Simulation summary

* BaCaTaNbO6 (F-43m), +1% uniaxial strain along [001]: HSE06 density of states within about 0.2 eV of the Fermi level 0.225 states/eV per atom, energy relative to the unstrained cell 1.303 meV/atom, uniaxial stress, positive in tension 3.036 GPa
* Mg<sub>2</sub>PdIr<sub>2</sub>MnTi<sub>2</sub> (#115): PBEsol density of states within about 0.2 eV of the Fermi level 0.616 states/eV per atom, spin polarisation near the Fermi level -57.89 %, largest spin moment on one atom 1.502 μB
* CeIrSn3 (I4mm), on the lattice of CeIrGe3: PBEsol density of states within about 0.2 eV of the Fermi level 1.590 states/eV per atom, spin polarisation near the Fermi level 58.95 %, largest spin moment on one atom 0.478 μB
* HfTi2Al2N5 (R-3m): LDA density of states within about 0.2 eV of the Fermi level 0.259 states/eV per atom
* MoFe (#129): r2SCAN (remark: not the ground state) density of states within about 0.2 eV of the Fermi level 0.644 states/eV per atom, mean Fermi velocity 3.956 10⁵ m/s, spin polarisation near the Fermi level 13.82 %, largest spin moment on one atom 2.695 μB
* Mo<sub>4</sub>Al<sub>2</sub>Nb<sub>3</sub> (#164), under uniaxial strain of -4.5% in the [1-100] direction, other dimensions fixed: r2SCAN density of states within about 0.2 eV of the Fermi level 0.581 states/eV per atom, energy relative to the unstrained cell 32.62 meV/atom, uniaxial stress, positive in tension -14.97 GPa
* Pd<sub>4</sub>W (#87): SCAN (remark: doubtful: the average over energy may be far from the value at the Fermi level itself, and can even change the other way) density of states within about 0.2 eV of the Fermi level 0.678 states/eV per atom
* Heusler SnCuNi<sub>2</sub>: PBEsol density of states within about 0.2 eV of the Fermi level 0.537 states/eV per atom, mean Fermi velocity 6.231 10⁵ m/s
* WVZr (#74), +2.4% axial strain in the [001] direction: r2SCAN density of states within about 0.2 eV of the Fermi level 1.196 states/eV per atom, energy relative to the unstrained cell 3.324 meV/atom, uniaxial stress, positive in tension 2.826 GPa
* Ga<sub>2</sub>Mn<sub>2</sub>Y<sub>2</sub>B (#12), (100)-plane biaxial strain: +1%, cell clamped out of plane: SOGGA density of states within about 0.2 eV of the Fermi level 0.655 states/eV per atom
* CoMn<sub>3</sub>W<sub>2</sub> (#166): LDA density of states within about 0.2 eV of the Fermi level 1.038 states/eV per atom
* MgPt2 (Fd-3m): HSE06 density of states within about 0.2 eV of the Fermi level 0.426 states/eV per atom
* Al<sub>5</sub>NiCoRu<sub>3</sub> (#99), at 12 GPa: PBEsol density of states within about 0.2 eV of the Fermi level 0.532 states/eV per atom
* HgAsP (#5): HSEsol density of states within about 0.2 eV of the Fermi level 0.237 states/eV per atom
* AgIn (R-3m): SCAN density of states within about 0.2 eV of the Fermi level 0.353 states/eV per atom, mean Fermi velocity 11.97 10⁵ m/s
* VSeTe (P3m1): LDA density of states within about 0.2 eV of the Fermi level 0.860 states/eV per atom, mean Fermi velocity 2.812 10⁵ m/s, spin polarisation near the Fermi level 0.44 %, largest spin moment on one atom 0.167 μB